DFT results

According to DFT (r2SCAN), CsFe(CO3)2 (space group R-3) has a highest magnetic moment on any atom of 3.96 μB, a magnetisation μ_0M of 0.00 T and a FM stabilisation energy against the most favourable competing order of -31 meV per magnetic atom. According to r2SCAN+rVV10, PbS (space group Pm-3m, No. 221) has a magnetization M of 0.00 Bohr magnetons per atom.